Computed values

Q: What does B2GP-PLYP-D3(BJ)//ωB97X-D3(BJ) give for ion-pair production in the gas phase (e + AuCl(C2H4) → Au(C2H4)⁺ + Cl⁻ + e) (remark: not checked against measurements)?
A: The thermochemical threshold energy at 0 K is 7.73 eV.

Task: estimate the rev-vdW-DF2//r2SCAN+rVV10 result for restructured pre-fluorinated w-ZnO(10-10) carrying F, after O-to-F exchange of 2.2 O nm⁻² at 2 F per O removed (in-plane supercell area: 1.34 nm2) (remark: a rebuilt layer, which a real surface needn't reach).
Answer: shift of the vacuum level from the unmodified surface (against the potential deep in the slab) 0.12 eV

Q: What does r²SCAN give for a complex of substitutional carbon on the oxygen site and substitutional silicon on the zirconium site in m-zirconium dioxide (charge state +2, at the O site coordinated by 3 Zr at 2.05–2.16 Å)?
A: The Bader charge of O (one atom 2.8 Å from the defect's centre) is -1.46 e, the Bader charge of O (mean over 2 atoms 3.1 Å from the defect's centre) is -1.31 e, the Bader charge of Zr (one atom 3.4 Å from the defect's centre) is 2.63 e, the Bader charge of O (mean over 2 atoms 3.4 Å from the defect's centre) is -1.33 e, the Bader charge of O (one atom 3.5 Å from the defect's centre) is -1.38 e and the Bader charge of O (one atom 4.3 Å from the defect's centre) is -1.30 e.

Q: What does HSE give for a Si atom (bonded to 1 O at 1.65 Å and 3 N at 1.65 to 1.75 Å; 1.6 Å from the defect's centre; 0.3 Å into the amorphous SiO2 from the interface) at an O vacancy (charge 0; 1.4 Å into the amorphous SiO2 from the interface) in a stack of SiO2-covered Si3N4 (remark: one small model of the interface; atoms move off their sites)?
A: The intrinsic-atomic-orbital (IAO) charge of Si (ground state) is 1.54 e.

Q: What does r2SCAN+rVV10 give for molybdenum cluster containing 4 atoms, supported on ruthenium(0001) (most stable structure that is 3D or stands on the surface)?
A: The shortest Mo-Mo distance within the cluster is 2.38 Å, the shortest distance to a surface Ru atom is 2.45 Å, the net Bader charge on the cluster is 1.32 e, the net Hirshfeld spin moment on the cluster is 0.0 μB and the adhesion energy against the free cluster frozen in this shape (positive if bound) is 13.52 eV.

Q: What does r2SCAN molecular dynamics give for one impact of a neutral 50 eV Ar atom on bare silicon (100) with p(2×2) dimer buckling (incident at 75° from the normal, on a line that passes 1.56 Å from Si at the top and 1.55 Å from Si 0.7 Å below the top, slab at 0 K, depths below the host's highest atom, negative above it) (remark: one trajectory, not a mean)?
A: The depth of the projectile (at 25.9 fs) is -2.05 Å, the depth of the projectile (at 30.1 fs) is -1.88 Å, the depth of the projectile (at 38.8 fs) is -1.60 Å, the depth of the projectile (at 52 fs) is -1.41 Å, the depth of the projectile (at 79.2 fs) is -1.62 Å and the depth of the projectile (at 106.1 fs) is -2.37 Å.

Q: What does LAK on r2SCAN geometries give for an H atom (neighbours Zn at 1.64 Å (which has 4 O), Zn at 1.78 Å (3 O); nearest O at 2.18 and 2.37 Å) with the most spin in its sphere at interstitial H (charge 0; as H on metal; nearest metals Zn at 1.6 Å, Zn at 1.8 Å, In at 2.7 Å, Zn at 2.9 Å and Zn at 2.9 Å) in amorphous InZnO_x (In/Zn = 1/5) (remark: a learned potential made the glass; the structure isn't a minimum in HSE06; this form is never the stable one in HSE06)?
A: The net s spin on the atom (in its PAW sphere) is 0.164 electrons.

Q: What does r2SCAN+rVV10//rev-vdW-DF2 give for the elementary step SiHCl2* + * → SiCl2* + H* on Rh(111) (remark: the same calculation in rev-vdW-DF2 missed its lab check; the saddle is mainly another motion than the bond's breaking; the slab's lower magnetic state isn't used)?
A: The activation barrier from the adsorbed reactant is 0.18 eV.

Q: What does RPBE give for Fe on Ru's site in B2 RuAl [Pm-3m] (remark: not checked against measurements)?
A: The relaxation volume is -0.5 Å³, the local moment on the solute is 2.4 μB, the change in the total moment from the defect is 2.2 μB, the slope of the formation energy with tensile biaxial strain in the (001) plane is 6 meV/% and the slope of the formation energy with tensile strain under uniaxial stress along [100] is 2 meV/%.

Q: What does HSE06-D3(BJ)//r2SCAN+rVV10 give for the reaction O-H* + Ru(dmpd)2 → O-Ru(dmpd)* + Hdmpd (Ru(dmpd)2 = bis(2,4-dimethylpentadienyl)ruthenium) at a full inhibitor layer of bis(dimethylamino)dimethylsilane (bound by SiMe2(NMe2)2 + H* → SiC4H12N* + C2H7N; 2.1 per nm²) on amorphous SiO2 with 4.1×10¹⁴ OH/cm² (1.45 nm² periodic slab model) (remark: not checked against measurements; one patch of a glass that a learned potential made; the separated products may be too high; the slab has a lower form)?
A: The reaction energy (from the separated reactants to the separated products) is 1.50 eV.

Task: estimate the rev-vdW-DF2 result for cyclo[C(CH2)CHCHCHCH] adsorbed on Al/Sc-terminated Al3Sc(111) (remark: this method missed its lab check).
Answer: adsorption energy (negative if bound) -2.49 eV and formation energy (against CH4(g) and H2(g)) 5.35 eV

Q: What does HSE give for V_O + 2 F near the amorphous SiO2/amorphous InGaZnO4 interface, model 2 (in the amorphous InGaZnO4, 6.6 Å away from interface 1) (remark: one site in one model; a nearby site is lower; a lower state of another sort isn't counted; a lower structure may be missing; not checked against measurements)?
A: The binding energy (positive if bound) relative to 2 free F atoms (Fermi level at the VBM of amorphous InGaZnO4) is 5.37 eV and the binding energy (positive if bound) relative to 2 free F atoms (Fermi level at mid-gap of amorphous InGaZnO4) is 8.00 eV.